Simulation summary

La3AuGa2 (P4/mmm), (110) surface, 7.9 Å film
functional: WC
work function Φ: 2.7 eV

HfZr5In6 (Immm), (001) surface, 6.6 Å film
functional: GGA-PBEsol
calculated electronic band gap: 0.0 eV

Sc2Pd4ZnIn (R-3m)
functional: r2SCAN+SOC
electronic density of states near the Fermi level (within about 0.4 eV): 0.508 states/eV per atom

V3Au2 (I4/mmm), (110) facet, 4.3 Å thin film
functional: HISS
work function Φ: 4.3 eV

ordered Sc0.5Al0.5N (P4mm)
functional: HSE
calculated largest gap near EF: 1.327 eV
calculated energy separation between the highest filled and lowest empty states: 1.327 eV

YRh2Sn (P63/mmc), (10-10) surface, 11.5 Å film
functional: AM05
electronic density of states near the Fermi level (within about 0.2 eV): 0.716 states/eV per atom

Cd2Zn5S7 (R3m), I dopant on a S site (IS) (site 5 of 7), 1/21 substitution
functional: r²SCAN
length of lattice vector a: 3.937 Å
unit cell dimension c: 68.36 Å
average distance from the dopant site to its 4 nearest neighbors: 2.810 Å
change in average atomic volume: 3.401 %

Ba4PtPdBr2 (P2/m), neutral Br interstitial (Br_i), 32-atom supercell, referenced to the pure elements
functional: PET-OMAD-S (machine-learned potential)
energy of formation: -2.1 eV

chalcopyrite ZnSiAs2, Sb dopant on an As site (SbAs), 1/16 substitution
functional: LDA
remark: doubtful: it includes the strain energy of another functional's geometry
ΔE_sub: 0.7 eV

CaMgAl4 (F-43m), neutral Al vacancy (VAl), 48-atom supercell, referenced to the pure elements
functional: SOGGA
remark: doubtful
energy of formation: 0.9 eV

ordered Rb0.5Cs0.5Au2As (F222)
functional: HSE
optical transition energy (median): 2.954 eV

SrAu4In (F-43m)
functional: PET-OMat-S (machine-learned potential)
B0: 79 GPa

L12 Ni3Fe (Pm-3m), Hf substituting for Ni, 1 in 24
functional: MS1
remark: doubtful
total magnetization of the cell: 40.18 μ_B

Sn2GeSiO8 (Imm2), W substituting for Sn (site 2 of 2), 1 in 8
functional: r²SCAN
remark: doubtful
total magnetization of the cell: 1.926 μ_B
maximum local spin moment: 0.966 μ_B

Ni4AuAl3 (P4/mmm)
functional: HSE12s
electronic density of states near the Fermi level (within about 0.4 eV): 0.346 states/eV per atom

Rb2VF4 (I4/mmm), neutral Rb vacancy, 28-atom cell
functional: r²SCAN
mean outward relaxation of the nearest neighbours around the defect: 0.097 Å
maximum change in position of a host atom: 0.165 Å

ordered Mg0.5Cd0.125Zn0.375O (P3m1), Fe dopant on a Zn site (FeZn) (site 2 of 3), 1/12 substitution
functional: r²SCAN
remark: doubtful: the run may have ended in a false, metastable or unconverged electronic or spin state
average distance from the dopant site to its 4 nearest neighbors: 1.967 Å
change in average atomic volume: 0.219 %

In2Al2As3Sb (Amm2)
functional: PET-MAD-S 1.6+D3(BJ) (machine-learned potential)
formation enthalpy: -0.4 eV per atom

Hf5CN4 (C2/m)
functional: BEEF-vdW
electronic density of states near the Fermi level (within about 0.2 eV): 0.275 states/eV per atom

Cs4ZnAs2 (R-3m), neutral Cs vacancy (VCs) (4-fold site), cell size N_atoms = 28
functional: rMS-RPBEl
remark: doubtful: the moment doesn't fit the electron count, so bands are partly filled on this k-mesh
total magnetization of the cell: 0.889 μ_B
maximum local spin moment: 0.052 μ_B

Ti2Co (I4/mcm), (100) facet, 11.6 Å thin film
functional: r²SCAN
surface formation energy: 2.4 J/m^2

Ca4PtAu (P4/mmm), (101) facet, 8.1 Å thin film
functional: r2SCAN+D3(BJ)
work function Φ: 2.7 eV

LaCrP2O8 (P-3), neutral P vacancy (VP), cell size N_atoms = 36
functional: r²SCAN
total magnetization of the cell: 4 μ_B
maximum local spin moment: 1.255 μ_B

ordered Zr0.25Ti0.75Pd3 (P-3m1)
functional: SevenNet-l3i5 (machine-learned potential)
cell volume per atom: 16 Å³ per atom

BaInP (Pnma), Se dopant on a P site (SeP), 1/8 substitution
functional: GGA-PBEsol
electronic density of states near the Fermi level (within about 0.4 eV): 0.297 states/eV per atom

IrNi4 (I4/m), (110) facet, 11.9 Å thin film
functional: LDA
electronic density of states near the Fermi level (within about 0.2 eV): 1.897 states/eV per atom

Ag2SnSeTe2 (Cmc21)
functional: PET-MAD-S 1.6 (machine-learned potential)
cell volume per atom: 32 Å³ per atom

MoCoNi2 (I4/mmm)
functional: EAM (force field)
cell volume per atom: 12 Å³ per atom

TaNb3N5 (Cm)
functional: r²SCAN
cell volume per atom: 11 Å³ per atom

LaCu2O4 (I41/a), neutral O vacancy (VO), cell size N_atoms = 28
functional: r²SCAN
electronic density of states near the Fermi level (within about 0.4 eV): 0.228 states/eV per atom
spin polarization around the Fermi energy: 44.31 %
total magnetization of the cell: 4 μ_B
maximum local spin moment: 0.508 μ_B

TaFeGe (P-62m)
functional: GGA-PBEsol
electronic density of states near the Fermi level (within about 0.4 eV): 0.776 states/eV per atom

kesterite Cu2ZnGeS4, Rh dopant on a Cu site (RhCu) (site 1 of 2), 1/10 substitution
functional: r2SCAN+D3(BJ)
calculated energy separation between the highest filled and lowest empty states: 0.196 eV